Q: What does r2SCAN meta-GGA give for a neutral Mo-on-Pt antisite in MoCr4Pt [F-43m] (24-atom cell, from the pure elements)?
A: The energy of formation is 0.63 eV.

Q: What does optB88-vdW give for a neutral C interstitial defect in trigonal Pd<sub>6</sub>Sn<sub>2</sub>P [P31m, trigonal] (27-atom host supercell, chemical potentials taken from the elemental phases) (remark: doubtful: it includes the strain energy of another functional's geometry)?
A: The energy of formation is 3.79 eV.

Task: estimate the GGA-PBEsol result for a neutral O vacancy (site 5 of 8) in monoclinic Ti<sub>3</sub>SiO<sub>8</sub> [Cm, monoclinic] (36-atom host supercell, chemical potentials taken from the elemental phases).
Answer: energy of formation 5.31 eV

Task: estimate the GGA-PBEsol result for a neutral Cu-on-Sc antisite in Sc2ZrCoCu2Al3 [Amm2] (36-atom cell, from the pure elements).
Answer: energy of formation 1.77 eV

Q: What does AM05 give for neutral antisite Cd on the Mg sublattice in monoclinic ordered Mg<sub>0.25</sub>Cd<sub>0.25</sub>Zn<sub>0.5</sub>O [P2/m, monoclinic] (32-atom host supercell, chemical potentials taken from the elemental phases) (remark: doubtful: it includes the strain energy of another functional's geometry)?
A: The energy of formation is 3.38 eV.

Q: What does HSE06 hybrid DFT give for a neutral O vacancy (site 2 of 3) in beta-dinickel diphosphate (33-atom host supercell, chemical potentials taken from the elemental phases) (remark: not the ground state)?
A: The energy of formation is 4.61 eV.

Task: estimate the r2SCAN meta-GGA result for a neutral K vacancy in K2FeCuC6N6 [P-1] (32-atom cell, from the pure elements) (remark: doubtful: it includes the strain energy of another functional's geometry).
Answer: energy of formation 4.37 eV

Task: estimate the DFT-LDA result for a neutral Mg interstitial in D019 Mg3Y [P63/mmc] (24-atom cell, Y-rich) (remark: doubtful: it includes the strain energy of another functional's geometry).
Answer: energy of formation 1.13 eV

Task: estimate the HSE06 hybrid DFT result for a neutral Pb vacancy in hexagonal Zr<sub>5</sub>Pb<sub>3</sub>As [P6<sub>3</sub>/mcm, hexagonal] (36-atom host supercell, chemical potentials taken from the elemental phases) (remark: doubtful: it includes the strain energy of another functional's geometry).
Answer: energy of formation 3.70 eV

Task: estimate the GGA-PBEsol result for a neutral Y vacancy in monoclinic MgY<sub>2</sub>HfO<sub>6</sub> [P2<sub>1</sub>/c, monoclinic] (40-atom host supercell, chemical potentials taken from the elemental phases).
Answer: energy of formation 13.00 eV

Task: estimate the DFT-LDA result for a neutral Sn vacancy in monoclinic AgSn<sub>4</sub> [C2/m, monoclinic] (Sn-rich environment, 30 atoms per supercell).
Answer: energy of formation 0.59 eV

Q: What does GGA-PBEsol give for a neutral Zr vacancy (3-fold site) in hexagonal Zr<sub>3</sub>C<sub>2</sub>S [P6<sub>3</sub>/mmc, hexagonal] (48-atom host supercell, chemical potentials taken from the elemental phases)?
A: The energy of formation is 5.36 eV.

Q: What does GGA-PBEsol give for a neutral Ti vacancy (site 2 of 2) in tetragonal ordered TiCoNiGa<sub>0.5</sub>Al<sub>0.5</sub> [P-4m2, tetragonal] (32-atom host supercell, chemical potentials taken from the elemental phases)?
A: The energy of formation is 3.11 eV.

Q: What does r2SCAN meta-GGA give for a neutral Cu vacancy (site 2 of 2) in YbCuAl2 [C2/m] (36-atom cell, from the pure elements) (remark: doubtful: it includes the strain energy of another functional's geometry)?
A: The energy of formation is 1.04 eV.

Q: What does SevenNet-l3i5+D3(BJ) (machine-learned potential) give for a neutral S vacancy (site 3 of 4) in monoclinic ordered TiSnS<sub>2.5</sub>Se<sub>1.5</sub> [Cm, monoclinic] (24-atom host supercell, chemical potentials taken from the elemental phases)?
A: The energy of formation is 1.40 eV.

Q: What does r2SCAN+SOC give for a neutral Ir vacancy in rhombohedral ZrTa<sub>2</sub>Ir<sub>2</sub>Ga<sub>2</sub> [R-3m, rhombohedral] (28-atom host supercell, chemical potentials taken from the elemental phases)?
A: The energy of formation is 4.94 eV.

Q: What does r2SCAN meta-GGA give for the neutral H self-interstitial in cubic KBaCoH<sub>6</sub> [F-43m, cubic] (36-atom host supercell, chemical potentials taken from the elemental phases)?
A: The energy of formation is 1.41 eV.

Task: estimate the r2SCAN+SOC result for a neutral Zn vacancy (site 1 of 3) in triclinic ordered Cd<sub>0.2</sub>Hg<sub>0.2</sub>Zn<sub>0.6</sub>Te [P1, triclinic] (30-atom host supercell, chemical potentials taken from the elemental phases) (remark: doubtful: it includes the strain energy of another functional's geometry).
Answer: energy of formation 2.15 eV

Q: What does DFT-LDA give for neutral antisite Co on the Pd sublattice in rhombohedral Ti<sub>4</sub>Co<sub>3</sub>Pd [R-3m, rhombohedral] (32-atom host supercell, chemical potentials taken from the elemental phases) (remark: doubtful: it includes the strain energy of another functional's geometry)?
A: The energy of formation is 0.43 eV.

Q: What does r2SCAN meta-GGA give for a neutral Si vacancy (site 4 of 6) in monoclinic Ge<sub>4</sub>Si<sub>3</sub> [Cm, monoclinic] (Ge-rich environment, 42 atoms per supercell) (remark: doubtful: a label or description may not fit the structure that was computed)?
A: The energy of formation is 3.16 eV.

Task: estimate the r2SCAN+SOC result for a neutral Ga vacancy (next to 4 N) in orthorhombic InGa<sub>2</sub>N<sub>2</sub>As [Imm2, orthorhombic] (30-atom host supercell, chemical potentials taken from the elemental phases) (remark: doubtful: it includes the strain energy of another functional's geometry).
Answer: energy of formation 2.15 eV

Task: estimate the SCAN+rVV10 result for a neutral Ta vacancy in Hf3TaRu4 [P4/mmm] (32-atom cell, from the pure elements) (remark: doubtful: it includes the strain energy of another functional's geometry).
Answer: energy of formation 1.91 eV

Task: estimate the r2SCAN meta-GGA result for a neutral Pt vacancy (next to 1 S and 5 Te) in a sheet of ordered PtS<sub>0.5</sub>Te<sub>1.5</sub> (36-atom host supercell, chemical potentials taken from the elemental phases) (remark: doubtful: the cell, or its vacuum, may be too small for this result).
Answer: energy of formation 2.75 eV

Task: estimate the AM05 result for a neutral Ti vacancy in tetragonal MgTiPd [P4/nmm, tetragonal] (54-atom host supercell, chemical potentials taken from the elemental phases) (remark: doubtful: it includes the strain energy of another functional's geometry).
Answer: energy of formation 3.46 eV

Q: What does PET-OMAD-S (machine-learned potential) give for neutral antisite Sr on the Sb sublattice in triclinic Sr<sub>2</sub>SbSnAs [P-1, triclinic] (30-atom host supercell, chemical potentials taken from the elemental phases)?
A: The energy of formation is 0.57 eV.

Q: What does r2SCAN+SOC give for a neutral Zn vacancy in tetragonal ordered Mg<sub>0.8</sub>Zn<sub>0.2</sub>Rh [P4/mmm, tetragonal] (40-atom host supercell, chemical potentials taken from the elemental phases) (remark: doubtful: it includes the strain energy of another functional's geometry)?
A: The energy of formation is 3.09 eV.

Task: estimate the r2SCAN+D3(BJ)-ATM result for a neutral Ru vacancy (site 4 of 4) in tetragonal Nb<sub>3</sub>Ru<sub>7</sub>Ir<sub>2</sub> [P-4m2, tetragonal] (48-atom host supercell, chemical potentials taken from the elemental phases).
Answer: energy of formation 2.49 eV

Q: What does GGA-PBEsol give for a neutral S-on-Te antisite (site 2 of 3) in BaAg2SiSTe3 [P1] (32-atom cell, from the pure elements)?
A: The energy of formation is -0.61 eV.

Task: estimate the optPBE-vdW result for a neutral Zn vacancy (site 1 of 4) in monoclinic ordered Hg<sub>0.375</sub>Zn<sub>0.625</sub>Te [Cm, monoclinic] (32-atom host supercell, chemical potentials taken from the elemental phases) (remark: doubtful: it includes the strain energy of another functional's geometry).
Answer: energy of formation 1.69 eV

Task: estimate the GGA-PBEsol result for a neutral Ga vacancy (site 2 of 3) in orthorhombic InGa<sub>2</sub>As<sub>3</sub> [Pmm2, orthorhombic] (24-atom host supercell, chemical potentials taken from the elemental phases) (remark: doubtful).
Answer: energy of formation 2.94 eV

Task: estimate the HSE06 hybrid DFT result for neutral antisite W on the Rh sublattice (site 1 of 2) in tetragonal MgWRh<sub>6</sub> [P4/mmm, tetragonal] (32-atom host supercell, chemical potentials taken from the elemental phases) (remark: doubtful: it includes the strain energy of another functional's geometry).
Answer: energy of formation 0.83 eV

Task: estimate the r2SCAN+SOC result for a neutral Ag vacancy (next to 11 Ag and 1 Sc) in ScAg8 [I4/mmm] (27-atom cell, Ag-rich) (remark: doubtful: it includes the strain energy of another functional's geometry).
Answer: energy of formation 0.76 eV